Compound	Symmetry	Functional	Atomic volume [Å³/atom]
Cd3Mn5O8	I-43m	r²SCAN+U	14.4
HfTiCrMn₃	R3m, #160	DFT-r2SCAN	14.8
Zn₃Sb₂P₄	P2₁, #4	r²SCAN+rVV10	23.0
Cd₂Zn₃Se₅	I4̄m2, #119	DFT-r2SCAN	25.0
Na₁₅Co₇O(CO₃)₁₄	P1̄, #2	r²SCAN+U	10.7
Li9Fe6Cr(PO4)8	Pm	r²SCAN+U	10.2
Cs₃RbCaCr₃I₁₂	R3̄, #148	r²SCAN+rVV10	39.3
SmBe2ScS5	Amm2	r²SCAN+rVV10	18.3
Mn₄Rh₃Pt	P4/mmm, #123	DFT-r2SCAN	13.9
Ag₄MnO₃S	P1, #1	r²SCAN+rVV10	15.1
YPt	Pm3̄m, #221	DFT-r2SCAN	21.1
Sr₃O₂	P3̄m1, #164	DFT-r2SCAN	23.0